{"formula": "gas-phase dissociative electron attachment e⁻ + InH2Et → InH2⁻ + C2H5", "xc": "PBE0-D3(BJ)//ωB97X-D3(BJ)", "remark": "not checked against measurements", "0 K thermochemical threshold energy [eV]": 1.06}
{"formula": "BH2 + F⁻ channel of DEA to gaseous BH2F", "xc": "B2GP-PLYP-D3(BJ)//ωB97X-D3(BJ)", "remark": "not checked against measurements", "0 K thermochemical threshold energy [eV]": 3.86}